## corundum (alumina), point defect Cᵢ, total magnetic moment 1 μB for q = -1 and 0 μB for q = -2
hybrid DFT (HSE06) results
remark: such values missed their lab check
FWHM at 0 K of the luminescence from hole capture by a centre of charge -2: 0.69 eV

## the reaction CH2CH2CHC* → CHCH2CHC* + H* on Rh(211)
r²SCAN+rVV10//rev-vdW-DF2 results
remark: not checked against measurements; the slab's lower magnetic state isn't used
reaction energy with each species adsorbed separately: -0.15 eV

## amorphous multicomponent oxide with In, Ga and Zn cations in a mole ratio of 2:1:1, Ga atom (bonded to 4 O; 2.76 Å from the defect) at an O vacancy (charge 0; the missing O was bonded to 2 Ga and 1 Zn; nearest metals Ga at 1.4 Å, Ga at 1.5 Å, Zn at 2.1 Å, Ga at 2.8 Å and Ga at 3.7 Å)
HSE06 on r²SCAN geometries results
remark: such values missed their lab check; a learned potential made the glass
⁷¹Ga NMR quadrupolar coupling parameter C_Q: 16.1 MHz

## zinc oxide, Kᵢ diffusion, path: the lowest for long-range travel within one plane, charge +1
DFT (r2SCAN) results
remark: a rival form or path lies close; not checked against measurements
lowest principal value of the migration dipole tensor, P_saddle − ⟨P_ground⟩ with the ground state averaged over its orientations (positive when it dilates the lattice): 1.3 eV
middle principal value of the elastic dipole difference between the transition state and the orientational average of the ground state, positive for expansion: 6.6 eV
highest principal value of the activation elastic dipole tensor (saddle point minus orientation-averaged ground state, positive for expansion): 7.2 eV

## SiCl₄ adsorbate on the W-terminated face of bare WC(0001), coverage 1.14 per nm², reacted: split into SiCl2 (on W) and 2 × Cl (on W), 2 Si-Cl bonds opened
rev-vdW-DF2 results
remark: the same calculation in r2SCAN+rVV10 missed its lab check; other products may be lower
reactive adsorption energy relative to the gas-phase molecule (negative = exothermic): -4.29 eV

## Ru2Si [Pnma]
PBEsol on rescaled r²SCAN geometries results
remark: not checked against measurements
ballistic conductance per cross-sectional area of the bulk crystal for [001] transport at 300 K: 0.547 ×10¹⁵ S/m²

## (Zn, Hf)-codoped w-AlN with Zn on 8.33% and Hf on 8.33% of cation sites, (0001) film, -2% epitaxial strain, one Al₄₀Zn₄Hf₄N₄₈ SQS supercell, single-domain state
DFT (PBEsol) results
remark: not checked against measurements
elastic stiffness constant C11: 365 GPa
elastic stiffness constant C12: 163 GPa
elastic stiffness constant C13: 121 GPa
elastic stiffness constant C33: 348 GPa
elastic stiffness constant C44: 87 GPa

## amorphous InGaZnO₄ generated with a cooling rate of 270 K/ps, In atom (with a share of the trapped electrons; neighbours O at 2.10, 2.16 and 2.25 Å; nearest metal In at 2.81 Å; 2.71 Å from the defect) at interstitial H (charge -1; as a hydroxyl; nearest metals Zn at 2.4 Å, Zn at 2.5 Å, In at 2.7 Å, In at 2.8 Å and Ga at 3.2 Å)
DFT (r2SCAN) results
remark: not checked against measurements; a learned potential made the glass; metals trap two of the electrons, and in HSE06 such forms are almost never as stable as charge +1; without the cell's charged background, about 0.2 eV higher per unit of positive charge; with the core hole its sign may differ
ΔEB(In 1s, initial state) with respect to the pristine-film In average: 0.00 eV
initial-state In 1s core-level shift (CLS) from the same atom's binding energy in the pristine structure: -0.11 eV

## clean Co(0001) surface, C atom (bonded to F and 2 C, and to Co of the surface) of intact adsorbed hexafluorobutadiene, coverage 1.19 × 10¹⁴ cm⁻²
r²SCAN ΔSCF on r²SCAN+rVV10 geometries results
remark: not checked against measurements
core-level C 1s binding-energy shift (relative to C bonded to 2 C and F in gaseous C4F6, after adding the adsorbate-free surface's work function): -3.06 eV
initial-state part of the C 1s shift (relative to C bonded to 2 C and F in gaseous C4F6, after adding the adsorbate-free surface's work function): 0.55 eV
final-state (screening) part of the C 1s shift (relative to C bonded to 2 C and F in gaseous C4F6, after adding the adsorbate-free surface's work function): -3.61 eV

## Pd adatom on a free-standing 1T-PtS₂ monolayer with a nearest-neighbour S divacancy across the layer, one vacancy in the top and one in the bottom face
rev-vdW-DF2 on r²SCAN+rVV10 geometries results
remark: the same calculation in r2SCAN+rVV10 missed its lab check; the empty opening is metastable
Eb at the lowest-energy site, relative to the free atom (positive = bound): 4.11 eV
transition-state energy for penetration relative to the free atom: -1.94 eV
lowest-energy-site energy with respect to an adatom on the pristine monolayer: -1.67 eV
energy of the penetration transition state referenced to the adatom on the pristine sheet: 0.51 eV

## H interstitial in amorphous In-Ga-Zn-O (In:Ga:Zn = 2:2:1), avg. over O sites with 1 O–In, 1 O–Ga and 2 O–Zn bonds
DFT (r2SCAN) results
remark: a learned potential made the glass; not checked against measurements
ΔE vs the average O site for the +1 charge state: 0.03 eV

## Si dangling bond (two Si and one O back bonds) near the interface of La-doped HfO₂/SiO₂/Si(001), 0.4 Å into the Si from interface 4, the lower (001) face of Si against SiO2, total charge 0, reaction: Si• + H2 → Si-H + H
HISS + transition-state theory with a kT/h prefactor results
remark: one path at one site in one model; the released atom ends up bonded, not free; the same calculation in HSE06 missed its lab check
log10 of the ZPE-corrected forward rate constant in s⁻¹ at 125 °C: 1.1
log10 of the ZPE-corrected forward rate constant in s⁻¹ at 400 °C: 6.2
log10(k_reverse [s⁻¹]) at 125 °C, incl. ZPE: -6.2
log10(k_reverse [s⁻¹]) at 400 °C, incl. ZPE: 1.8

## pristine rutile TiO₂(110) after adsorption of 3.5 HF/nm², reaction HF(g) → HF(surface, split or whole), 1.15 nm² surface cell
rev-vdW-DF2//r²SCAN+rVV10 results
remark: not checked against measurements; a rebuilt layer, which a real surface needn't reach; sensitive to the slab's thickness
mean reaction energy between zero coverage and this coverage: -1.41 eV
mean energy of reaction for raising the coverage from 2.6 per nm² to this value: -1.34 eV

## epitaxial Pd strained to the in-plane lattice of Hf(0001)
DFT (PBEsol) results
remark: the same calculation in r2SCAN+rVV10 missed its lab check on wetting
per-atom energy of deposited monolayer 1 relative to the unstrained bulk metal (negative if the film wets the substrate): -1.13 eV
energy cost per atom of growing monolayer 2 from strain-free bulk metal: 0.73 eV
energy cost per atom of growing monolayer 3 from strain-free bulk metal: 0.36 eV
surface energy change Δγ at 1 ML, with the film metal referenced to its bulk: -2.09 J/m²
binding energy per atom of the first monolayer relative to free atoms (positive = bound): 5.57 eV
burial energy per atom of the first monolayer, below the substrate's top layer: 0.55 eV

## the aqueous equilibrium C10H13N2O8³⁻ ⇌ C10H12N2O8⁴⁻ + H⁺, ligand, in any protonation state: ethylenediaminetetraacetate
r²SCAN-D4/SMD//B3LYP-D4 with 12 explicit outer waters results
remark: the method's mean absolute error on like measurements is 2.0 log units
acidity constant pK_a at 25 °C: 17.4

## Hf(NEtMe)4 adsorbed on Si(100)-(2×1), with one Cl on each dimer atom, adsorbed as the whole molecule, 0.42 per square nanometre
rev-vdW-DF2//r²SCAN+rVV10 results
remark: not checked against measurements; the gap nearly closes, so it's sensitive to the cell and method
E_ads (negative for stable adsorption): -0.61 eV